Simulation summary

## an adatom of Sb on free-standing monolayer GaSe
r2SCAN+rVV10 results
remark: not checked against measurements
neutral-state formation energy with the Sb chemical potential set to elemental solid Sb: 2.59 eV

## N adatom on freestanding monolayer 1T-ZrS2
HSE06 hybrid DFT results
remark: the same atoms are lower as another defect; not checked against measurements
formation energy for charge state q = 0, with N2 gas as the source: 3.20 eV

## C on N's site beside a vacancy of N in free-standing monolayer h-BN
rev-vdW-DF2 results
remark: not checked against measurements
formation energy when neutral (from graphite and N2 gas): 9.78 eV

## paired Nb_Mo and O_Te substitutionals at adjacent sites in free-standing monolayer 2H-MoTe2
HSE06 hybrid DFT results
remark: not checked against measurements
formation energy when neutral (from bcc Nb, O2 gas, bcc Mo and solid Te): -2.44 eV

## indium atom replacing sulfur in a free-standing 1T-SnS2 monolayer
r2SCAN+rVV10 results
remark: the same atoms are lower as another defect; a lower bound, as the guest's own compounds aren't counted; not checked against measurements
formation energy of the neutral defect (Sn-rich, In from solid In): 1.58 eV
formation energy of the neutral defect (S-rich, In from solid In): 2.27 eV

## WS2 (2H, freestanding monolayer, 2% biaxial compression) with P in place of one S atom
rev-vdW-DF2 results
remark: depends on the cell's size; a carrier spreads over the cell; not checked against measurements
formation energy when neutral (from black P and α-S): 2.06 eV

## vacancy–substitutional complex V_Se–Al_W in a freestanding 2H-WSe2 sheet
rev-vdW-DF2 results
remark: a lower bound, as the guest's own compounds aren't counted; not checked against measurements
E_f (q = 0, W-rich, μ_Al = μ(fcc Al)): 3.31 eV
E_f (q = 0, Se-rich, μ_Al = μ(fcc Al)): 2.57 eV

## free-standing MoSi2N4 monolayer with an Si adatom
HSE06 hybrid DFT results
remark: not checked against measurements
formation energy when neutral (from diamond-structure Si): 4.07 eV

## In adatom on freestanding monolayer 1T-SnSe2
HSE06 hybrid DFT results
remark: depends on the cell's size; not checked against measurements
neutral-state formation energy with the In chemical potential set to elemental solid In: 0.06 eV

## free-standing TiS3 monolayer with Cl on an outer S site
HSE06 hybrid DFT results
remark: not checked against measurements
neutral formation energy from Cl2 gas and α-S: 0.41 eV

## Si on S's site in free-standing monolayer GaS
HSE06 hybrid DFT results
remark: not checked against measurements
formation energy when neutral (from diamond-structure Si and α-S): 3.41 eV

## Ti at the Mo site of a free-standing 2H-phase Janus MoSSe monolayer
rev-vdW-DF2 results
remark: not checked against measurements
formation energy for charge state q = 0, with μ_Ti from hexagonal close-packed Ti and μ_Mo from body-centered cubic Mo: -0.21 eV

## vacancy of Pt beside an adatom of H in free-standing monolayer 1T-PtSe2
rev-vdW-DF2 results
remark: depends on the cell's size; the same atoms are lower as another defect; not checked against measurements
formation energy when neutral (from H2 gas and fcc Pt): 2.86 eV